r2SCAN meta-GGA run on SnZrTiSiO8 in P-1 (remark: doubtful: it includes the strain energy of another functional's geometry) finished: alloy formation enthalpy from the C2/m parent compounds TiSn2SiO8 and TiZr2SiO8 = 12.74 meV/atom